We ran r2SCAN meta-GGA on Zr₃CdO (Cmcm) and found that its modulus of rigidity is 70 GPa and its E is 178 GPa.
We ran r2SCAN+rVV10 on KBaAg2Te4 (I4mm) and found that its modulus of rigidity is 16 GPa and its E is 42 GPa.